Simulation summary

With hybrid DFT (HSE06), we obtain for a (110)-oriented film of Mn1 Mo1 V2 (thickness of about 8 Å, with substitution of the outermost Mn by Hf) a density of states N(E) averaged over approximately EF ± 0.2 eV of 0.689 states/eV per atom.

Calculations on a Zn dopant on an Ag site (Zn_Ag) in Ag1 La1 Pt4 in F4̄3m, no. 216 (1 in every 8 substituted) with r²SCAN+rVV10 yield a substitution energy E_sub of -0.26 eV.

Calculations on a C dopant on a N site (C_N) (next to 2 In, 2 Sc and 2 Y) in In3 N8 Sc4 Y1 in C2/m, no. 12 (1 in every 16 substituted) with MS0 yield a cell spin magnetic moment of 1 μB and a highest spin magnetic moment among all atomic sites of 0.238 μB.

With DFT (r2SCAN), we obtain for a neutral S vacancy (next to 1 Ta and 2 W) in a sheet of Ta2W2MoS10 (30-atom cell) an out-of-plane distance between the outermost atoms of 3.321 Å, an average outward movement of the atoms coordinating the defect site of -0.020 Å and a largest displacement magnitude among host-lattice atoms of 0.121 Å.

With TASK, we obtain for the (101) surface of La4YSn3 in I4/mcm (11.1 Å film) a density of states N(E) averaged over approximately EF ± 0.2 eV of 0.694 states/eV per atom.

Calculations on As3 S1 Sn4 in Cmmm, no. 65 with hybrid DFT (HSE06) yield a density of states N(E) averaged over approximately EF ± 0.4 eV of 0.361 states/eV per atom.

With DFT (r2SCAN), we obtain for a neutral O interstitial (Oᵢ) in Bi1 Fe1 O4 in Cmmm, no. 65 (24-atom host supercell) a density of states N(E) averaged over approximately EF ± 0.4 eV of 0.191 states/eV per atom, a near-EF spin polarization of -9.47 % and a highest spin magnetic moment among all atomic sites of 3.944 μB.

Calculations on a (110)-oriented film of La5 Sc1 Zn4 (thickness t ≈ 8 Å) with hybrid DFT (HSE06) yield a workfunction of 3.05 eV.

Calculations on a neutral Ta-on-W antisite (Ta_W) (8-fold site) in Mo4 Ta1 W2 in I4mm, no. 107 (supercell size: 35 atoms, reference: pure elements) with DFT-PBEsol yield an E_f of -0.48 eV.

With DFT-PBEsol, we obtain for the (001) surface of LaNiCu2 in P-1 (6.0 Å film) a surface formation energy of 1.40 J m-2.

With DFT-PBEsol, we obtain for S3 Si1 Sr1 in Pm3̄m, no. 221 a bulk modulus B of 77 GPa.

With DFT-PBEsol, we obtain for the neutral La vacancy (V_La) in ordered LaZn₂Sn₀.₅Ge₁.₅ in P4̄m2, no. 115 (30-atom host supercell) a density of states N(E) averaged over approximately EF ± 0.4 eV of 0.274 states/eV per atom.

With DFT (r2SCAN), we obtain for a P dopant on a Te site (P_Te) (next to 2 Bi, 3 K and 1 Sc) in Bi1 K2 Sc1 Te4 in P2/m, no. 10 (1 in every 16 substituted) a lattice parameter a of 7.731 Å, a b of 4.370 Å, a cell parameter along the c axis of 8.532 Å, an average distance from the dopant site to its 6 nearest neighbors of 3.084 Å and a ΔV_atom/V_atom of -1.532 %.

With DFT (r2SCAN), we obtain for Ti3CuGa3 in C2/m a shortest interatomic distance d_min of 2.404 Å.

Calculations on C1 Fe2 Si2 Y2 in C2/m, no. 12 with PET-OMat-S (machine-learned potential) yield a formation energy per atom of -0.72 eV atom⁻¹.

With DFT-PBEsol, we obtain for Bi4 Ni1 in P4/nbm, no. 125 a density of states N(E) averaged over approximately EF ± 0.2 eV of 0.488 states/eV per atom.

With MS1, we obtain for an atomically thin sheet of ordered W₀.₅Mo₀.₅S₀.₅Se₁.₅ in P2/m, no. 10 (1-layer) a CBM effective mass of 0.43 m_e.

Calculations on O1 S2 Sb2 in Cmc2₁, no. 36 with HISS+SOC yield a theoretical minimum vertical band gap of 1.226 eV.

Calculations on a Sn dopant on a Sb site (Sn_Sb) (site 1 of 2) in ordered In₀.₇₅Ga₀.₂₅Sb in C2, no. 5 (1 in every 12 substituted) with DFT-PBEsol yield a substitution energy E_sub of 0.06 eV.

With DFT (r2SCAN), we obtain for an As dopant on a S site (As_S) (next to 1 Cu, 1 Mn and 2 Zr) in Cu1 Mn1 S4 Zr1 in Imma, no. 74 (1 in every 16 substituted) a lattice parameter a of 7.316 Å, a b of 7.311 Å, a cell parameter along the c axis of 10.10 Å, an average distance from the dopant site to its 4 nearest neighbors of 2.551 Å and a ΔV_atom/V_atom of 0.400 %.

Calculations on a Hg dopant on an Al site (Hg_Al) (5-fold site) in andalusite (Al₂SiO₅) (1 in every 8 substituted) with MACE-MPA-0 (machine-learned potential) yield a substitution energy E_sub of 8.87 eV.

With DFT (r2SCAN), we obtain for a (112̄0)-oriented Cs1 F6 I1 surface in R3̄, no. 148 (12.2 Å thick layer) an ionization potential of 7.69 eV.

Calculations on a (110)-oriented In1 Nb2 Ru3 surface in P4/mmm, no. 123 (4.5 Å thick layer) with vdW-DF-cx yield a density of states N(E) averaged over approximately EF ± 0.2 eV of 0.859 states/eV per atom.

With DFT-PBEsol, we obtain for RbKPb2Sb2 in Cm (remark: doubtful: the gap is so narrow that the bands may be inverted) a CBM effective mass of 0.22 m_e.